First-principles data

DFT-HSE06 run on HfZrO4 (P21), Ta on Hf's site, an ordered alloy finished: distance from the Ta atom to its nearest neighbour, O (charge +1) = 1.91 Å, displacement of the Ta atom from the lattice site (charge +1) = 0.02 Å, distance from the Ta atom to its nearest neighbour, O (charge 0) = 2.00 Å, displacement of the Ta atom from the lattice site (charge 0) = 0.03 Å, distance from the Ta atom to its nearest neighbour, O (charge -1) = 2.10 Å, displacement of the Ta atom from the lattice site (charge -1) = 0.06 Å
DD-RSH-CAM run on polar orthorhombic HfO₂ (Pca2₁), Taᵢ defect finished: distance from the Ta atom to its nearest neighbour, O (charge +5) = 1.89 Å, distance from the Ta atom to its nearest neighbour, O (charge +4) = 1.92 Å, distance from the Ta atom to its nearest neighbour, O (charge +3) = 1.97 Å, distance from the Ta atom to its nearest neighbour, O (charge +2) = 2.03 Å, distance from the Ta atom to its nearest neighbour, O (charge +1) = 2.09 Å, distance from the Ta atom to its nearest neighbour, O (charge -1) = 2.13 Å
DD-RSH-CAM run on A-La₂O₃, Ta_La defect finished: distance from the Ta atom to its nearest neighbour, O (charge +2) = 2.02 Å, displacement of the Ta atom from the lattice site (charge +2) = 0.24 Å, distance from the Ta atom to its nearest neighbour, O (charge 0) = 1.93 Å, displacement of the Ta atom from the lattice site (charge 0) = 0.87 Å, distance from the Ta atom to its nearest neighbour, O (charge -2) = 1.92 Å, displacement of the Ta atom from the lattice site (charge -2) = 0.47 Å
DFT-r2SCAN run on Dy2O3 (Ia-3), interstitial Ta finished: distance from the Ta atom to its nearest neighbour, O (charge +5) = 1.99 Å, distance from the Ta atom to its nearest neighbour, O (charge +4) = 2.04 Å, distance from the Ta atom to its nearest neighbour, O (charge +3) = 2.13 Å, distance from the Ta atom to its nearest neighbour, O (charge +2) = 2.21 Å, distance from the Ta atom to its nearest neighbour, O (charge +1) = 2.25 Å, distance from the Ta atom to its nearest neighbour, O (charge 0) = 2.28 Å
DFT-HSE06 run on ferroelectric orthorhombic O₂Zr, Taᵢ defect (remark: this charge state isn't settled) finished: distance from the Ta atom to its nearest neighbour, O (charge +5) = 1.90 Å, distance from the Ta atom to its nearest neighbour, O (charge +4) = 1.92 Å, distance from the Ta atom to its nearest neighbour, O (charge +1) = 2.08 Å
DD-RSH-CAM run on wurtzite BeO (P6₃mc), Ta_Be defect finished: distance from the Ta atom to its nearest neighbour, O (charge -4) = 2.00 Å, displacement of the Ta atom from the lattice site (charge -4) = 0.47 Å, distance from the Ta atom to its nearest neighbour, O (charge -5) = 2.01 Å, displacement of the Ta atom from the lattice site (charge -5) = 0.44 Å
DFT-r2SCAN run on rhombohedral FOY, Ta_Y defect (remark: this charge state isn't settled) finished: distance from the Ta atom to its nearest neighbour, O (charge -2) = 2.05 Å, displacement of the Ta atom from the lattice site (charge -2) = 0.53 Å
DFT-r2SCAN run on corundum (Al₂O₃), Taᵢ defect finished: distance from the Ta atom to its nearest neighbour, O (charge +3) = 1.89 Å, distance from the Ta atom to its nearest neighbour, O (charge +1) = 2.15 Å, distance from the Ta atom to its nearest neighbour, O (charge 0) = 2.17 Å, distance from the Ta atom to its nearest neighbour, O (charge -2) = 2.17 Å, distance from the Ta atom to its nearest neighbour, O (charge -3) = 2.20 Å